DFT results

Within r2SCAN+SOC, Cs<sub>2</sub>PbI<sub>4</sub> (C2/m) is found to have a hole effective mass m<sub>h</sub>* harmonically averaged over directions of 1.536 m_e.
CsAuC<sub>2</sub> (P4<sub>2</sub>/mmc) was studied in DFT-LDA, where its hole effective mass m<sub>h</sub>* harmonically averaged over directions equals 0.799 m_e.
Within DFT (PBEsol), SrCa5Ga4As8 (C2) is found to have a hole effective mass m<sub>h</sub>* harmonically averaged over directions of 0.185 m_e, a VRH shear modulus G of 27.79 GPa, a Hill Young's modulus E<sub>H</sub> of 70.35 GPa, a highest zone-center phonon frequency of the computed cell of 254.5 1/cm, an excess enthalpy over a mechanical mixture of C2/c Ca<sub>3</sub>Ga<sub>2</sub>As<sub>4</sub> and C2/c Sr<sub>3</sub>Ga<sub>2</sub>As<sub>4</sub> of 13.29 meV atom⁻¹ and a polycrystalline Poisson's ratio ν (Hill average) of 0.266.
Within WC, NbRhSi (F-43m) is found to have a hole effective mass m<sub>h</sub>* harmonically averaged over directions of 0.386 m_e.
Within DFT (PBEsol), SSeTe₂Zn₄ (I4̄2m, No. 121) is found to have a hole effective mass m<sub>h</sub>* harmonically averaged over directions of 0.211 m_e, a VRH shear modulus G of 26.97 GPa, a Hill Young's modulus E<sub>H</sub> of 70.22 GPa, an elastic constant C<sub>11</sub> of 82.72 GPa, an elastic constant C<sub>12</sub> of 47.88 GPa and an elastic constant C<sub>13</sub> of 47.38 GPa.
Within DFT (PBEsol), NaAg<sub>3</sub>ZrSe<sub>4</sub> (P-43m) is found to have a hole effective mass m<sub>h</sub>* harmonically averaged over directions of 0.604 m_e, a VRH shear modulus G of 10.26 GPa, a Hill Young's modulus E<sub>H</sub> of 28.13 GPa, an elastic constant C<sub>11</sub> of 60.22 GPa and an elastic constant C<sub>12</sub> of 24.04 GPa.
Within PBEsol+D3(BJ)-ATM, MgSnF<sub>6</sub> (Fm-3m) (remark: doubtful) is found to have a hole effective mass m<sub>h</sub>* harmonically averaged over directions of 2.775 m_e.
Within DFT (PBEsol), SrPbSe<sub>2</sub> (R-3m) is found to have a hole effective mass m<sub>h</sub>* harmonically averaged over directions of 0.319 m_e.
BaTlO6I (P312) was studied in r2SCAN meta-GGA (remark: doubtful), where its hole effective mass m<sub>h</sub>* harmonically averaged over directions equals 5.793 m_e.
Within BLYP, Ba<sub>3</sub>Ti<sub>2</sub>SnO<sub>9</sub> (P-3m1) is found to have a hole effective mass m<sub>h</sub>* harmonically averaged over directions of 1.133 m_e.
TlCu3SeS (C2/m) was studied in HISS, where its hole effective mass m<sub>h</sub>* harmonically averaged over directions equals 0.586 m_e.
Within DFT (PBEsol), MgZn3STe3 (Pmm2) (remark: doubtful) is found to have a hole effective mass m<sub>h</sub>* harmonically averaged over directions of 0.529 m_e.
Rb2Cd2SSe2 (C2/m) was studied in DFT (PBEsol) (remark: doubtful), where its hole effective mass m<sub>h</sub>* harmonically averaged over directions equals 0.583 m_e.
Within r2SCAN meta-GGA, Cd<sub>2</sub>GeO<sub>4</sub> (I-42m) is found to have a hole effective mass m<sub>h</sub>* harmonically averaged over directions of 2.292 m_e.
CuAgZnTiS<sub>4</sub> (I-4) was studied in DFT-LDA, where its hole effective mass m<sub>h</sub>* harmonically averaged over directions equals 1.617 m_e.
InPSSe3 (P1) was studied in r2SCAN meta-GGA, where its hole effective mass m<sub>h</sub>* harmonically averaged over directions equals 0.727 m_e, its VRH shear modulus G equals 11.98 GPa, its Hill Young's modulus E<sub>H</sub> equals 29.97 GPa, its polycrystalline Poisson's ratio ν (Hill average) equals 0.251 and its v<sub>L</sub> (polycrystal) equals 2.958 km/s.
Cd<sub>2</sub>ZnSeTe<sub>2</sub> (P3m1) was studied in DFT (PBEsol), where its hole effective mass m<sub>h</sub>* harmonically averaged over directions equals 0.145 m_e, its VRH shear modulus G equals 16.90 GPa, its Hill Young's modulus E<sub>H</sub> equals 45.26 GPa, its elastic constant C<sub>11</sub> equals 73.23 GPa and its elastic constant C<sub>12</sub> equals 34.50 GPa.
Within PBEsol+D3(BJ), ordered Mg<sub>0.875</sub>Hg<sub>0.125</sub>O (Pmmm) is found to have a hole effective mass m<sub>h</sub>* harmonically averaged over directions of 0.935 m_e.
Within DFT (PBEsol), Cd<sub>4</sub>BeTe<sub>5</sub> (Imm2) is found to have a hole effective mass m<sub>h</sub>* harmonically averaged over directions of 0.201 m_e, a VRH shear modulus G of 16.88 GPa, a Hill Young's modulus E<sub>H</sub> of 44.86 GPa, a polycrystalline Poisson's ratio ν (Hill average) of 0.329 and a v<sub>L</sub> (polycrystal) of 3.375 km/s.
Within TASK, BaIn2P2 (R-3m) is found to have a hole effective mass m<sub>h</sub>* harmonically averaged over directions of 0.181 m_e.
Within r2SCAN meta-GGA, CsPbSb (R3m) is found to have a hole effective mass m<sub>h</sub>* harmonically averaged over directions of 0.285 m_e.
HgZnSe2 (I-42d) was studied in r2SCAN meta-GGA, where its hole effective mass m<sub>h</sub>* harmonically averaged over directions equals 0.141 m_e and its highest zone-center phonon frequency of the computed cell equals 215.2 1/cm.
Within DFT (PBEsol), Fr<sub>2</sub>PIBr<sub>4</sub> (I4mm) is found to have a hole effective mass m<sub>h</sub>* harmonically averaged over directions of 1.930 m_e, a VRH shear modulus G of 5.70 GPa, a Hill Young's modulus E<sub>H</sub> of 14.46 GPa, an elastic constant C<sub>11</sub> of 16.60 GPa, an elastic constant C<sub>12</sub> of 5.82 GPa and an elastic constant C<sub>13</sub> of 8.41 GPa.
Within HLE17, MgCd<sub>2</sub>BeSe<sub>4</sub> (Pm) is found to have a hole effective mass m<sub>h</sub>* harmonically averaged over directions of 0.550 m_e.
RbClF<sub>2</sub> (R-3m) was studied in DFT-LDA (remark: doubtful), where its hole effective mass m<sub>h</sub>* harmonically averaged over directions equals 3.623 m_e.
Within r2SCAN meta-GGA, Y<sub>2</sub>GeS (I-42d) is found to have a hole effective mass m<sub>h</sub>* harmonically averaged over directions of 0.992 m_e.
Within r2SCAN+SOC, Mg<sub>2</sub>ZnCdTe<sub>4</sub> (Pm) is found to have a hole effective mass m<sub>h</sub>* harmonically averaged over directions of 0.338 m_e and an excess enthalpy over a mechanical mixture of Pmn21 MgCdTe<sub>2</sub> and Pmn21 MgZnTe<sub>2</sub> of 3.586 meV atom⁻¹.
BaSrH<sub>3</sub>I (C2/m) was studied in optB88-vdW, where its hole effective mass m<sub>h</sub>* harmonically averaged over directions equals 0.379 m_e.
Within r2SCAN meta-GGA, Fr<sub>2</sub>KAsH<sub>2</sub>F<sub>4</sub> (I4/mmm) is found to have a hole effective mass m<sub>h</sub>* harmonically averaged over directions of 0.959 m_e.
HfSnS<sub>4</sub> (I-4) was studied in r2SCAN+rVV10, where its hole effective mass m<sub>h</sub>* harmonically averaged over directions equals 1.206 m_e.
Ba<sub>3</sub>SrTaNbO<sub>9</sub> (P3m1) was studied in BEEF-vdW (remark: doubtful), where its hole effective mass m<sub>h</sub>* harmonically averaged over directions equals 1.974 m_e.
Ag<sub>2</sub>B<sub>2</sub>S<sub>3</sub>Se (C2) was studied in MGGAC, where its hole effective mass m<sub>h</sub>* harmonically averaged over directions equals 1.081 m_e.